When NiCu2Al3 in P-3m1, trigonal is calculated with MACE-MPA-0 (machine-learned potential), the B0 is 142 GPa.